## Ni2AlSb (space group P4mm)
LDA (VWN) results
calculated Eg: 0.00 eV

## W₄As₃Te₂Br₃ (space group Pm)
PBE+D3(BJ) results
a-axis length: 5.925 Å
unit cell dimension b: 3.326 Å
c lattice constant: 13.26 Å
ρ: 9.249 g/cm3
mean nearest-neighbour (NN) spacing: 2.602 Å
lattice parameter β (conventional cell): 91.61 °